Computed values

compound, system, functional, remark, result
w-AlN, "Bi on Al's site, charge +2, no free-carrier scattering, 1e20 defects/cm³", HSE06 (partly with r2SCAN force constants) + T-matrix and Boltzmann transport, "the same calculation in r2SCAN missed its lab check on dopants that give free carriers; from a small supercell, whose images affect the defect strongly", average defect scattering rate of 2 THz phonons from mass contrast alone 11 ns⁻¹; average defect scattering rate of 3 THz phonons from mass contrast alone 270 ns⁻¹; average defect scattering rate of 4 THz phonons from mass contrast alone 430 ns⁻¹; average defect scattering rate of 6 THz phonons from mass contrast alone 79 ns⁻¹; average defect scattering rate of 8 THz phonons from mass contrast alone 57 ns⁻¹; average defect scattering rate of 12 THz phonons from mass contrast alone 77 ns⁻¹
β-Si3N4(0001) with 6.0 NH2 and 6.0 NH per nm², "band of the rock of CH3 bonded to N (the 2nd highest in wavenumber of 4 such; one mode per cell) at the reacting site after the step N-H* + SiMe3(NMe2) → N-SiMe2(NMe2)* + CH4, 1.5 nm² cell", rev-vdW-DF2, such values missed their lab check in r2SCAN+rVV10; the product may have lower forms, vibrational frequency in the harmonic approximation 1130 cm⁻¹
interstitial H near the interface of fully strained Si0.75Ge0.25 on Si(001), "site 4.1 Å into the Si0.75Ge0.25 layer from interface 1, +1 charge state bonded to 1 Ge + 1 Si, -1 charge state bonded to 1 Si", r2SCAN, one site in one model; the same calculation in HSE06 missed its lab check, effective Hubbard correlation energy U of the defect at charge 0 -0.25 eV
SiMe4 adsorbed on bare C54-TiSi2(001), "adsorbed as the whole molecule, 0.64 per square nanometre", r2SCAN+rVV10, "the thin slab distorts; the surface is metastable, as it has a lower form", deformation energy of the substrate 0.07 eV; molecular deformation energy on adsorption 0.05 eV; interaction energy between the deformed adsorbate and the deformed surface -0.83 eV; nonlocal dispersion component of E_ads -0.38 eV
N on O's site in amorphous InGaZnO4 (cooled at 3 K/ps), "at an O site originally bonded to In at 2.06 Å, In at 2.09 Å, In at 2.10 Å, Fermi level at the conduction band minimum, against ½N2 and ½O2", DD-PBE0, "a learned potential made the glass; not checked against measurements, and a related check on crystals missed; one site in one model", defect formation energy E^f[X^q] for q = +1 6.29 eV; defect formation energy E^f[X^q] for q = -1 3.89 eV
Co(CO)3 adsorbed on the Co(0001) surface, -, r2SCAN+rVV10//rev-vdW-DF2, the same calculation in rev-vdW-DF2 missed its lab check; a ligand is bound by another atom than usual, "formation energy relative to Co(s), CH4(g), H2O(g) and H2(g) 4.83 eV"
HCl attack on a Ge(OH)2F-OSiH3 cluster representing oxidized SiGe with Ge–O bond rupture in aqueous medium, "extra explicit H2O: 3, etchant: 1 mol/L, preassociated, mechanism: associative", ωB97M-V/C-PCM//B3LYP-D4, this method missed its lab check, Δ‡G at 25 °C (greatest increase from the reactants or any preceding local minimum) 24.7 kJ mol⁻¹; log10 of the Eyring rate constant per bond (s⁻¹) at 25 °C and 1 M preassociated etchant 8.5
a-SiO2 surface at a coverage of 4.1 OH/nm², "band of the antisymmetric Si-C stretch of CH3 bonded to Si (mixed with the rock of CH3 bonded to Si; skeletal bend at Si bonded to two C, N and O; one mode per cell) at the reacting site after the step O-H* + SiMe3(NMe2) → O-SiMe2(NMe2)* + CH4, A_cell = 1.5 nm²", PBEsol, "not checked against measurements; one small patch, and a learned potential made the glass; the product may have lower forms; rough, from few k-points", in-plane infrared intensity I_x + I_y per cell 170 km/mol
"Pca2₁ HfO2 with 6.25% Y on cation sites, compensated by vacancies on 1.56% of O sites", "zero stress, one Hf30Y2O63 SQS supercell, coherent switching path through the t-phase", r2SCAN, the tetragonal structure is distorted, "½ΔP on switching, c-axis component 47.5 μC/cm²"
gas-phase dissociative ionization e⁻ + SbH2(SiMe3) → SbH2⁺ + SiMe3 + 2 e⁻, -, ωB97M-V//ωB97X-D3(BJ), not checked against measurements, thermodynamic threshold (T = 0 K) 11.28 eV
S-decorated Σ9 [1-10] (221) symmetrical tilt GB in CsCl-type NiAl (S on Al sites), number of solute atoms per unit GB area = 4.06 nm⁻², PBEsol + Landauer transport, the same calculation in r2SCAN missed its lab check on pure metals' clean boundaries; a lower structure may exist; the solute changed the boundary's structure; may not be converged, solute contribution to the specific grain boundary resistance 0.14 fΩ m²; areal resistance 1.20 fΩ m²; mean electron reflection probability 56.1 %; ballistic Landauer conductance per unit area 0.4666 ×10¹⁵ S/m²
Si-terminated fluorite NiSi2(111) under a thin melt-quenched Al2O3 layer, "layer areal density 50 atoms nm⁻², mean over 2 realizations, cleaved with the outermost plane 0.78 Å above the underlying (Ni) plane, surface cell of 151 Å²", r2SCAN, a learned potential made the layer, mean length of the Ni–Al bonds joining the added atoms to the substrate 2.54 angstrom; mean length of the Si–Al bonds joining the added atoms to the substrate 2.59 angstrom; mean length of the Si–O bonds joining the added atoms to the substrate 1.71 angstrom
zinc blende ZnO doped with 58.3% Mg on the cation sites, "0 GPa, Mg28Zn20O48 quasirandom supercell, single configuration", r2SCAN+rVV10, not checked against measurements, lattice constant a 4.545 angstrom
clean (110) facet of W, "reaction imidazole → C3H3N2* + H* (by C-H scission), slab cell with a surface area of 1.13 nm²", rev-vdW-DF2//r2SCAN+rVV10, r2SCAN+rVV10 missed its lab check on barriers; a lower path may exist, activation energy from the adsorbed state 1.03 eV; transition-state energy relative to the separated reactants -1.45 eV
formation of Ru(NH2)2(CO)3 from Ru(CO)3 and N2H4 by gas-phase oxidative addition, -, ωB97M-V//ωB97X-D3(BJ), this method missed its lab check on transition metals' reaction enthalpies, ΔH of reaction at 298 K -231.8 kJ mol⁻¹; molar Gibbs energy change on reaction at 100 °C and a pressure of 1 bar -167.7 kJ mol⁻¹; molar Gibbs energy change on reaction at 200 °C and a pressure of 1 bar -150.6 kJ mol⁻¹; molar Gibbs energy change on reaction at 300 °C and a pressure of 1 bar -134.0 kJ mol⁻¹; molar Gibbs energy change on reaction at 400 °C and a pressure of 1 bar -117.6 kJ mol⁻¹
"amorphous multicomponent oxide with In, Ga and Zn cations in a mole ratio of 2:2:1", "In atom (bonded to 6 O; 2.92 Å from the defect) at interstitial H (charge -1; as H on metal; nearest metals In at 1.8 Å, Ga at 2.7 Å, In at 2.9 Å, Ga at 3.3 Å and Ga at 3.7 Å)", r2SCAN, "such values missed their lab check, which had only other elements; a learned potential made the glass; usually not the lowest form at this charge; includes a lasting rearrangement of the glass", nuclear quadrupole interaction constant C_Q(¹¹⁵In) -282 MHz; quadrupolar asymmetry 0.50